First-principles data

At the PET-OMat-S (machine-learned potential) level, Au3PSSe3 [Cm] shows a compression modulus of 24 GPa. At the PET-OMAD-S (machine-learned potential) level, CuAgAu [I4mm] shows a compression modulus of 139 GPa. At the PET-OMAD-S (machine-learned potential) level, AlAg2Sc3 [P-3m1] shows a compression modulus of 83 GPa. At the PET-OMat-S (machine-learned potential) level, CdMg2BN3 [P6_3/mmc] shows a compression modulus of 95 GPa. According to HSE06+D3(BJ), TeAsBr [P3m1] has a compression modulus of 35 GPa. At the MACE-MPA-0 (machine-learned potential) level, AlCuNiTi [F-43m] shows a compression modulus of 150 GPa. At the PET-OMAD-S (machine-learned potential) level, beta-TeO3 (under 2 GPa) shows a compression modulus of 100 GPa. According to PET-OMat-S (machine-learned potential), V8WMo [P-1] has a compression modulus of 185 GPa. According to HSEsol, PtZrO4 [I4_1md] has a compression modulus of 256 GPa. At the DFT (PBEsol) level, VLaNaO4 [P4/nmm] (remark: not the ground state) shows a compression modulus of 123 GPa. According to Stillinger-Weber (force field), ZnCd3Te2S2 [Pmm2] has a compression modulus of 55 GPa. At the MACE-MPA-0 (machine-learned potential) level, Zn2SeTe [P3m1] shows a compression modulus of 48 GPa. According to DFT (PBEsol), Ni2PdTiGe2 [P4mm] has a compression modulus of 169 GPa. According to PET-OMAD-S+D3(BJ) (machine-learned potential), AlLiI4 [I-4] has a compression modulus of 12 GPa. At the DFT (PBEsol) level, Ge2AlGa3O8 [P1] shows a compression modulus of 47 GPa. According to DFT (PBEsol), Mg2HgBeTe4 [R3m] has a compression modulus of 41 GPa. At the GFN1-xTB (tight binding) level, BAl3P2As2 [Pmm2] shows a compression modulus of 83 GPa. At the DFT (PBEsol) level, InPtRu2 [I4/mmm] shows a compression modulus of 242 GPa. According to MACE-MPA-0 (machine-learned potential), Cu2TaMg [P4/mmm] has a compression modulus of 112 GPa. According to DFT (PBEsol), BaMgGa [P4/nmm] has a compression modulus of 26 GPa. At the DFT (PBEsol) level, NbTaHf2C4 [P2/m] shows a compression modulus of 291 GPa. At the DFT (PBEsol) level, Rb6Fr2Te3Se [Fmm2] shows a compression modulus of 13 GPa. At the HSE12s level, Ag6Mg4SrBa [P6/mmm] shows a compression modulus of 42 GPa. At the hybrid DFT (HSE06) level, ZrBaP2 [R-3m] shows a compression modulus of 76 GPa. According to rVV10, Sn2SSeTe2 [P3m1] (remark: doubtful: it relaxed to a cell whose proportions differ from the given one's by over 8%) has a compression modulus of 40 GPa. At the hybrid DFT (HSE06) level, SnY2La4SiC2 [I4/mmm] shows a compression modulus of 73 GPa. According to DFT (r2SCAN), Au4Ru2Sc3Zr3 [I4/mmm] has a compression modulus of 143 GPa. At the hybrid DFT (HSE06) level, Mo5Zr2Ta [I4/mmm] shows a compression modulus of 199 GPa. According to DFT (PBEsol), Ni2LaSi2 [I4/mmm] has a compression modulus of 132 GPa. According to DFT (r2SCAN), NbSi4C5 [I-4m2] has a compression modulus of 215 GPa. At the PET-OMat-S (machine-learned potential) level, LaNiZnGe [R3m] shows a compression modulus of 79 GPa. According to SevenNet-l3i5 (machine-learned potential), Sc6Ni3RhCo2 [Immm] has a compression modulus of 122 GPa.